Simulation summary

Formula; System; Theory; Principal value of the isotropic elastic dipole tensor, P, for q = -1 and EF = E_VBM (positive = expansive) [eV]
Si; Re interstitial, in its lowest form at each charge; DD-r2SCAN; -1.0